hexagonal GaMg7(0001) surface in P-6m2, hexagonal / r2SCAN (remark: on the first side of (0001), next to Mg) / r2SCAN E_act for surface dissociation of H2 (gas-phase initial state): 0.836 eV / activation barrier Ea for H2(ads) dissociation calculated with the r2SCAN functional: 0.91 eV / transition-state energy ETS for dissociative adsorption of H2 (r²SCAN): 0.84 eV / H2 dissociated-state energy with the fragments next to each other (r2SCAN meta-GGA): -0.35 eV
orthorhombic Al2MgN4Si(010) surface in Pmn21, orthorhombic / the study of a molecule's splitting in DFT (r²SCAN, on a path from the gas that only a learned potential relaxed) (remark: on (010)) / r2SCAN E_act for surface dissociation of H2 (gas-phase initial state): 0 eV
tetragonal C3Hf8N5(110) surface in I4/mmm, tetragonal / r2SCAN (remark: on the Hf4CN3 side of (110), next to C and Hf) / r2SCAN E_act for surface dissociation of H2 (gas-phase initial state): 0.292 eV / activation barrier Ea for H2(ads) dissociation calculated with the r2SCAN functional: 0.44 eV / transition-state energy ETS for dissociative adsorption of H2 (r²SCAN): 0.29 eV / H2 dissociated-state energy with the fragments next to each other (r2SCAN meta-GGA): -0.09 eV
cubic In2La6O(110) surface in Fm-3m, cubic / the study of a molecule's splitting in DFT (r²SCAN, on a path from the gas that only a learned potential relaxed) (remark: on (110)) / r2SCAN E_act for surface dissociation of H2 (gas-phase initial state): 0 eV
CuMg2InSe4 in I-42m, (102) surface / r2SCAN (remark: on (102), next to In and Se) / r2SCAN E_act for surface dissociation of H2 (gas-phase initial state): 0.833 eV / activation barrier Ea for H2(ads) dissociation calculated with the r2SCAN functional: 0.96 eV / transition-state energy ETS for dissociative adsorption of H2 (r²SCAN): 0.83 eV / H2 dissociated-state energy with the fragments next to each other (r2SCAN meta-GGA): 0.26 eV
orthorhombic CaO3V(010) surface / r2SCAN (remark: on the CaO side of (010), nearest to Ca and O) / r2SCAN E_act for surface dissociation of H2 (gas-phase initial state): 0.045 eV / activation barrier Ea for H2(ads) dissociation calculated with the r2SCAN functional: 0.15 eV / transition-state energy ETS for dissociative adsorption of H2 (r²SCAN): 0.05 eV
chalcopyrite As2MgSi(102) surface / r2SCAN (remark: on (102), nearest to As and Si) / r2SCAN E_act for surface dissociation of H2 (gas-phase initial state): 0.453 eV / activation barrier Ea for H2(ads) dissociation calculated with the r2SCAN functional: 0.56 eV / transition-state energy ETS for dissociative adsorption of H2 (r²SCAN): 0.45 eV
orthorhombic Ag3Ca3In8(100) surface in Immm, orthorhombic / r2SCAN (remark: on (100), nearest to Ca) / r2SCAN E_act for surface dissociation of H2 (gas-phase initial state): 0.25 eV / activation barrier Ea for H2(ads) dissociation calculated with the r2SCAN functional: 0.36 eV / transition-state energy ETS for dissociative adsorption of H2 (r²SCAN): 0.25 eV
TaGe2 in P6222, (0001) surface / r2SCAN (remark: on (0001), with the saddle 0.31 eV below the gas) / r2SCAN E_act for surface dissociation of H2 (gas-phase initial state): 0 eV
chalcopyrite InLiTe2(102) surface / r2SCAN (remark: on (102), nearest to In and Te) / r2SCAN E_act for surface dissociation of H2 (gas-phase initial state): 0.79 eV / activation barrier Ea for H2(ads) dissociation calculated with the r2SCAN functional: 0.88 eV / transition-state energy ETS for dissociative adsorption of H2 (r²SCAN): 0.79 eV / H2 dissociated-state energy with the fragments next to each other (r2SCAN meta-GGA): 0.20 eV
α-GaLiO2(10-14) surface / r2SCAN (remark: on (10−14), next to Ga and O) / r2SCAN E_act for surface dissociation of H2 (gas-phase initial state): 0.885 eV / transition-state energy ETS for dissociative adsorption of H2 (r²SCAN): 0.88 eV / H2 dissociated-state energy with the fragments next to each other (r2SCAN meta-GGA): 0.13 eV
tetragonal Bi2Ti4Zn(110) surface in I4/mcm, tetragonal / r2SCAN (remark: on (110), next to Ti) / r2SCAN E_act for surface dissociation of H2 (gas-phase initial state): 0 eV / H2 dissociated-state energy with the fragments next to each other (r2SCAN meta-GGA): -0.62 eV
orthorhombic Co3Fe2Th(110) surface in Cmmm, orthorhombic / the study of a molecule's splitting in DFT (r²SCAN, on a path from the gas that only a learned potential relaxed) (remark: on the Co side of (110)) / r2SCAN E_act for surface dissociation of H2 (gas-phase initial state): 0 eV
orthorhombic OTi2Zr(021) surface in Cmmm, orthorhombic / r2SCAN (remark: on (021), with the saddle 0.37 eV below the gas) / r2SCAN E_act for surface dissociation of H2 (gas-phase initial state): 0 eV
Ag3GeTe4 in Pm-3m, (100) surface / r2SCAN (remark: on the AgGeTe2 side of (100), nearest to Ge and Te) / r2SCAN E_act for surface dissociation of H2 (gas-phase initial state): 1.206 eV / transition-state energy ETS for dissociative adsorption of H2 (r²SCAN): 1.21 eV
trigonal CN4Th2(01-11) surface in P-3m1, trigonal / r2SCAN (remark: on (01−11), next to N and Th) / r2SCAN E_act for surface dissociation of H2 (gas-phase initial state): 0.36 eV / activation barrier Ea for H2(ads) dissociation calculated with the r2SCAN functional: 0.46 eV / transition-state energy ETS for dissociative adsorption of H2 (r²SCAN): 0.36 eV / H2 dissociated-state energy with the fragments next to each other (r2SCAN meta-GGA): 0.03 eV
tetragonal Ga2GeTe(110) surface in I-42d, tetragonal / r2SCAN (remark: on (110), nearest to Ga and Ge) / r2SCAN E_act for surface dissociation of H2 (gas-phase initial state): 0.809 eV / transition-state energy ETS for dissociative adsorption of H2 (r²SCAN): 0.81 eV
perovskite CdO3V(010) surface / r2SCAN (remark: on the CdO side of (010), with the saddle 0.06 eV below the gas) / r2SCAN E_act for surface dissociation of H2 (gas-phase initial state): 0 eV
tetragonal Ba2NbO4(001) surface in I4/mmm, tetragonal / r2SCAN (remark: on (001), next to Ba and O) / r2SCAN E_act for surface dissociation of H2 (gas-phase initial state): 0.254 eV / transition-state energy ETS for dissociative adsorption of H2 (r²SCAN): 0.25 eV
trigonal In2Mg7(0001) surface in P-31m, trigonal / r2SCAN (remark: on (0001), next to Mg) / r2SCAN E_act for surface dissociation of H2 (gas-phase initial state): 0.766 eV / transition-state energy ETS for dissociative adsorption of H2 (r²SCAN): 0.77 eV / H2 dissociated-state energy with the fragments next to each other (r2SCAN meta-GGA): -0.42 eV
orthorhombic CaGeSr(001) surface in Pnma, orthorhombic / r2SCAN (remark: on (001), nearest to Sr) / r2SCAN E_act for surface dissociation of H2 (gas-phase initial state): 0.032 eV
hexagonal BaGeZn(0001) surface in P63/mmc, hexagonal / r2SCAN (remark: on (0001), with the saddle 0.07 eV below the gas) / r2SCAN E_act for surface dissociation of H2 (gas-phase initial state): 0 eV
orthorhombic AgSbSe(100) surface in Pnma, orthorhombic / r2SCAN (remark: on (100), next to Ag and Se) / r2SCAN E_act for surface dissociation of H2 (gas-phase initial state): 1.577 eV
tetragonal Be12W(110) surface in I4/mmm, tetragonal / r2SCAN (remark: on (110), nearest to Be) / r2SCAN E_act for surface dissociation of H2 (gas-phase initial state): 0.061 eV
trigonal As2SrZn2(11-20) surface in P-3m1, trigonal / r2SCAN (remark: on (11−20), next to As, Sr and Zn) / r2SCAN E_act for surface dissociation of H2 (gas-phase initial state): 0.676 eV / activation barrier Ea for H2(ads) dissociation calculated with the r2SCAN functional: 0.78 eV / transition-state energy ETS for dissociative adsorption of H2 (r²SCAN): 0.68 eV / H2 dissociated-state energy with the fragments next to each other (r2SCAN meta-GGA): 0.00 eV
orthorhombic As3Fe2Ti4(131) surface in Amm2, orthorhombic / r2SCAN (remark: on the FeAs side of (131), with the saddle 0.33 eV below the gas) / r2SCAN E_act for surface dissociation of H2 (gas-phase initial state): 0 eV
monoclinic Ga2Mg7Pd2(001) surface in C2/m, monoclinic / r2SCAN (remark: on (001), next to Ga and Mg) / r2SCAN E_act for surface dissociation of H2 (gas-phase initial state): 0.588 eV / transition-state energy ETS for dissociative adsorption of H2 (r²SCAN): 0.59 eV
tetragonal Mn7N2Zn(001) surface in P4/mmm, tetragonal / r2SCAN (remark: on the MnZn side of (001), next to Mn) / r2SCAN E_act for surface dissociation of H2 (gas-phase initial state): 0.17 eV / transition-state energy ETS for dissociative adsorption of H2 (r²SCAN): 0.17 eV
hexagonal AlC2Nb3(0001) surface in P63/mmc, hexagonal / r2SCAN (remark: on the Nb side of (0001), with the saddle 0.60 eV below the gas) / r2SCAN E_act for surface dissociation of H2 (gas-phase initial state): 0 eV
orthorhombic CaGa4Ni(112) surface in Cmcm, orthorhombic / r2SCAN (remark: on (112), nearest to Ni) / r2SCAN E_act for surface dissociation of H2 (gas-phase initial state): 0.057 eV
tetragonal AgBaTl3(112) surface in I4mm, tetragonal / r2SCAN (remark: on the Tl side of (112), next to Ba and Tl) / r2SCAN E_act for surface dissociation of H2 (gas-phase initial state): 0.796 eV
tetragonal LaMg6Zn2(112) surface in P4/mmm, tetragonal / r2SCAN (remark: on (112), next to La and Mg) / r2SCAN E_act for surface dissociation of H2 (gas-phase initial state): 0.014 eV / activation barrier Ea for H2(ads) dissociation calculated with the r2SCAN functional: 0.16 eV / transition-state energy ETS for dissociative adsorption of H2 (r²SCAN): 0.01 eV